PBEsol predicts that F diffusion along the coincidence interface of Ru(0001) with Si-terminated 3C-SiC(111) (matched at 4:3 surface cells, rotated by 30°, SiC strained by 1.4% and 1.4%) (remark: the same calculation in r2SCAN missed its lab check; an idealized interface) has an interstitial F migration energy along [21̄1̄0] of 0.58 eV and an interstitial F migration energy along [011̄0] of 0.58 eV.